Computed values

RPBE//rev-vdW-DF2 run on an adlayer of CH3C on Ir(211), 1.09 nm² cell finished: average formation energy per adsorbed species at 8.2 per square nanometre, relative to CH4 and H2 in the gas phase = 1.85 eV, average formation energy per adsorbed species at 9.1 per square nanometre, relative to CH4 and H2 in the gas phase = 2.06 eV, average formation energy per adsorbed species at 11.0 per square nanometre, relative to CH4 and H2 in the gas phase = 2.46 eV
LDA run on an α-In2Se3-type monolayer of Ga2S3, at -2% biaxial strain, in a form with sixfold metals and the middle anion moved along a lattice vector, on the polar form's lattice (remark: not checked against measurements) finished: relative energy (polar phase set to zero) = 92.71 meV per 5-atom cell
binary-encounter-Bethe (BEB) theory on Hartree-Fock orbitals with an ωB97M-V threshold run on gaseous SF4, name: sulfur tetrafluoride (remark: not checked against measurements) finished: total electron ionization cross section at 15 eV = 0.112 Å², total electron ionization cross section at 20 eV = 0.494 Å², total electron ionization cross section at 30 eV = 2.22 Å², total electron ionization cross section at 50 eV = 4.48 Å², total electron ionization cross section at 70 eV = 5.55 Å², total electron ionization cross section at 100 eV = 6.12 Å²
LC-ωPBE run on •Si≡(Ge,O,Si) dangling bond near the interface of the HfO2/SiO2/Si0.75Ge0.25(001) stack with the Si0.75Ge0.25 strained to Si, 0.6 Å into the Si0.75Ge0.25 from interface 1, the upper (001) face of Si0.75Ge0.25 against SiO2, total charge 0, reaction: Si• + HCl → Si-Cl + H (remark: one path at one site in one model; the molecule starts bonded to another atom; the released atom ends up bonded, not free; an end point may not be fully relaxed; not checked against measurements) finished: initial-state energy, E_IS, with the lone neutral dangling bond and HCl in the gas phase as the energy zero = -0.48 eV
HSE06 at r²SCAN's lattice run on quartz (SiO2) [P3221], Mg–P complex (Mg_Si–P_Si), charge state -1, C1 symmetry finished: d_min(P–O) at the defect = 1.466 Å
r²SCAN run on amorphous phase of In-Ga-Zn-O with 4:1:1 cation stoichiometry, O atom (bonded to 2 In and 1 Zn at 1.92 to 2.06 Å), quenched structure 2, no defects (remark: such values missed their lab check; a learned potential made the glass) finished: ¹⁷O C_Q = 4.59 MHz, electric field gradient asymmetry parameter = 0.03
RPBE//r²SCAN+rVV10 run on H-covered Si(001)-2×1, reaction GaCl3(g) + H* → GaCl2* + HCl(g) (exchange with a surface group; the two bonds swap partners) at a surface Ge atom next to Ge, 2.36 nm² cell (remark: not checked against measurements) finished: activation energy from the adsorbed state = 1.13 eV, ΔE‡ measured from the infinitely separated reactants = 1.21 eV, reverse activation energy from the adsorbed products = 0.78 eV, max(E_j − E_i) over all states i and later states j of the reaction path, including the desorbed state = 1.21 eV
HISS run on V_O+NH near the interface of amorphous Al2O3 on amorphous InGa3Zn2O8, 0.7 Å into the a-Al2O3 from interface 1 (remark: one site in one model; includes a wider rearrangement of the stack; the same calculation in HSE06 missed its lab check) finished: thermodynamic charge-state transition energy (+2/0) measured from the valence band top of amorphous InGa3Zn2O8 = 1.92 eV
rev-vdW-DF2 on r²SCAN+rVV10 geometries run on one Ru atom on free-standing single-layer h-BN with one missing B atom, under 4% biaxial tensile strain (remark: the same calculation in r2SCAN+rVV10 missed its lab check) finished: binding energy at the most stable site, relative to the free atom (positive = bound) = 9.48 eV, E_TS (through-sheet penetration, free atom = 0) = -8.44 eV, energy at the most stable site relative to an adatom on the pristine sheet = -7.96 eV, relative energy of the pass-through transition state (zero: adatom on pristine sheet) = -6.93 eV
ωB97M-V//ωB97X-D3(BJ) run on dissociation of SiHBrI2⁻ into SiBrI2 and H⁻ in the gas phase (remark: not checked against measurements) finished: energy of dissociation at 0 K = 4.21 eV
r²SCAN-D4//ωB97X-D3(BJ) run on PF2 + H channel of gas-phase PHF2 dissociation (remark: not checked against measurements) finished: bond dissociation energy at 0 K = 3.00 eV
ωB97M-V//ωB97X-D3(BJ) run on gas-phase dissociative ionization e⁻ + SnMe2Br → SnMeBr + CH3⁺ + 2 e⁻ (remark: not checked against measurements) finished: thermochemical threshold E_th(0 K) = 11.12 eV